Computed values

| formula | symmetry | case | functional | remark | ²⁹Si isotropic hf coupling (A_xx + A_yy + A_zz)/3 [MHz] | anisotropic ²⁹Si hyperfine constant b (A∥ = a + 2b) [MHz] |
|---|---|---|---|---|---|---|
| 4H-SiC | P63mc | C on Si's site next to F on C's site, 4H polytype, charge +2, spin 1/2, on the hexagonal site of Si and the quasi-cubic site of C, about Cs symmetry, nucleus: Si with 4 C at 1.88 to 1.93 Å, 3.03 Å from the atom with the most spin, mean of 2 alike | HSE06 | the isotropic part lacks core polarization | -30.1 | -1.73 |
| diamond cubic silicon | Fd-3m | pair made of interstitial Si and Bi on a lattice site (Si_i–Bi_Si), charge 0, spin 1/2, about Cs symmetry, nucleus: Si with 4 Si at 2.32 to 2.37 Å, 5.11 Å from the atom with the most spin, mean of 2 alike | DD-PBE0 on HSE06 geometries | the isotropic part lacks core polarization | -41.9 | -2.78 |